Computed values

monoclinic V2MnCrO8 (C2/m, no. 12), (001) biaxial strain, ε = +1% by LDA -> electronic DOS in a window of about ±0.4 eV centered on the Fermi energy 0.346 states/eV per atom, DOS spin polarization near E_F 37.23 %, highest spin magnetic moment among all atomic sites 3.360 Bohr magnetons, E_strain 1.472 meV atom⁻¹, average of the two in-plane principal stresses (tension taken as positive) 2.443 GPa
rhombohedral ZnSiS3 (R3c, no. 161) by PBEsol (remark: doubtful: it includes the strain energy of another functional's geometry) -> enthalpy of formation -0.49 eV atom⁻¹